Computed values

compound & symmetry & case & functional & remark & result & measured \\
\hline
ZrGeO4 & I-4m2 & - & LDA & - & VRH shear modulus G 56.45 GPa; E$_{Hill}$ 154.2 GPa; elastic stiffness coefficient c$_{11}$ 330.7 GPa; elastic stiffness coefficient c$_{12}$ 106.8 GPa; elastic stiffness coefficient c$_{13}$ 145.4 GPa & - \\
ordered Ba$_{0.5}$Sr$_{0.5}$CuO$_{2}$ & Amm2 & - & MACE-MPA-0 (machine-learned potential) & - & VRH shear modulus G 35.06 GPa; E$_{Hill}$ 92.51 GPa & - \\
Sc$_{2}$ZrO$_{5}$ & Cmc2$_{1}$ & - & MACE-MPA-0 (machine-learned potential) & - & VRH shear modulus G 63.96 GPa; E$_{Hill}$ 168.2 GPa; ν (Hill average) 0.315; longitudinal sound velocity v$_{l}$ (polycrystalline) 7.811 km/s; S-wave velocity of the polycrystalline material 4.059 km/s; Debye temperature from elastic constants 561.6 K & - \\
ordered Cd$_{0.75}$Zn$_{0.25}$Se$_{0.5}$Te$_{0.5}$ & P3m1 & - & SevenNet-0 (machine-learned potential) & - & VRH shear modulus G 11.25 GPa; E$_{Hill}$ 30.81 GPa; elastic stiffness coefficient c$_{11}$ 52.69 GPa; elastic stiffness coefficient c$_{12}$ 32.39 GPa; elastic stiffness coefficient c$_{13}$ 29.74 GPa; elastic stiffness coefficient c$_{33}$ 66.63 GPa & - \\
MgAuSn & F$\bar{4}$3m & in the unit cell of MgCuSn & PET-OMAD-S (machine-learned potential) & - & VRH shear modulus G 38.00 GPa; E$_{Hill}$ 104.0 GPa; elastic stiffness coefficient c$_{11}$ 175.5 GPa; elastic stiffness coefficient c$_{12}$ 109.9 GPa; elastic stiffness coefficient c$_{44}$ 41.92 GPa; ν (Hill average) 0.368 & - \\
Cd4SSeTe2 & P-42m & - & Stillinger-Weber (force field) & - & VRH shear modulus G 25.43 GPa; E$_{Hill}$ 64.90 GPa; elastic stiffness coefficient c$_{11}$ 74.79 GPa; elastic stiffness coefficient c$_{12}$ 32.49 GPa; elastic stiffness coefficient c$_{13}$ 35.69 GPa; elastic stiffness coefficient c$_{33}$ 77.49 GPa & - \\
Hf$_{3}$Nb$_{3}$Al$_{2}$C$_{4}$ & P3m1 & - & SevenNet-l3i5 (machine-learned potential) & - & VRH shear modulus G 83.56 GPa; E$_{Hill}$ 216.2 GPa; elastic stiffness coefficient c$_{11}$ 304.2 GPa; elastic stiffness coefficient c$_{12}$ 122.2 GPa; elastic stiffness coefficient c$_{13}$ 116.3 GPa; elastic stiffness coefficient c$_{33}$ 258.4 GPa & - \\
RuTiV$_{2}$O$_{8}$ & Imm2 & - & MACE-MPA-0 (machine-learned potential) & - & VRH shear modulus G 80.70 GPa; E$_{Hill}$ 213.6 GPa; ν (Hill average) 0.323; longitudinal sound velocity v$_{l}$ (polycrystalline) 7.911 km/s; S-wave velocity of the polycrystalline material 4.044 km/s; Debye temperature from elastic constants 613.6 K & - \\
Te (tellurium) & P3$_{1}$21 & - & PBEsol & doubtful & VRH shear modulus G 25.40 GPa; E$_{Hill}$ 62.58 GPa; elastic stiffness coefficient c$_{11}$ 58.55 GPa; elastic stiffness coefficient c$_{12}$ 13.60 GPa; elastic stiffness coefficient c$_{13}$ 35.26 GPa; elastic stiffness coefficient c$_{33}$ 90.96 GPa & shear modulus 16 GPa (trigonal), Young's modulus 41.4 GPa, C11 32.7 GPa (trigonal, single crystal), C12 8.6 GPa (trigonal, adiabatic), C13 25 GPa (trigonal, single crystal), C33 72.2 GPa (single crystal, 295 K, sound velocity) \\
Nb$_{3}$TiO$_{8}$ & C2/m & - & MACE-MPA-0 (machine-learned potential) & - & VRH shear modulus G 71.52 GPa; E$_{Hill}$ 192.9 GPa & - \\
Ga$_{2}$AlAs$_{3}$ & P3m1 & - & PBEsol & - & VRH shear modulus G 41.91 GPa; E$_{Hill}$ 104.9 GPa; elastic stiffness coefficient c$_{11}$ 134.1 GPa; elastic stiffness coefficient c$_{12}$ 42.87 GPa; elastic stiffness coefficient c$_{13}$ 34.50 GPa & - \\
IrPtCu$_{2}$Al$_{8}$ & C222 & - & MACE-MPA-0 (machine-learned potential) & - & VRH shear modulus G 52.50 GPa; E$_{Hill}$ 140.9 GPa & - \\
ordered Sn$_{0.7}$Si$_{0.3}$ & R3m & - & SevenNet-l3i5 (machine-learned potential) & - & VRH shear modulus G 16.37 GPa; E$_{Hill}$ 43.45 GPa; elastic stiffness coefficient c$_{11}$ 64.88 GPa; elastic stiffness coefficient c$_{12}$ 29.76 GPa; elastic stiffness coefficient c$_{13}$ 28.45 GPa; elastic stiffness coefficient c$_{33}$ 74.18 GPa & - \\
Sc$_{3}$GaC & Pm$\bar{3}$m & - & PET-MAD-S 1.6 (machine-learned potential) & - & VRH shear modulus G 91.01 GPa; E$_{Hill}$ 213.4 GPa; elastic stiffness coefficient c$_{11}$ 255.0 GPa; elastic stiffness coefficient c$_{12}$ 35.37 GPa; elastic stiffness coefficient c$_{44}$ 80.26 GPa; ν (Hill average) 0.172 & - \\
ordered GeS$_{0.5}$Se$_{0.5}$ & P4/mmm & - & LDA & - & VRH shear modulus G 53.12 GPa; E$_{Hill}$ 128.3 GPa; elastic stiffness coefficient c$_{11}$ 141.0 GPa; elastic stiffness coefficient c$_{12}$ 70.68 GPa; elastic stiffness coefficient c$_{13}$ 7.82 GPa; elastic stiffness coefficient c$_{33}$ 205.0 GPa & - \\
IrPtSi$_{2}$ & Pmn2$_{1}$ & - & MACE-MPA-0 (machine-learned potential) & - & VRH shear modulus G 88.93 GPa; E$_{Hill}$ 234.2 GPa; ν (Hill average) 0.317; longitudinal sound velocity v$_{l}$ (polycrystalline) 5.175 km/s; S-wave velocity of the polycrystalline material 2.680 km/s; Debye temperature from elastic constants 363.2 K & - \\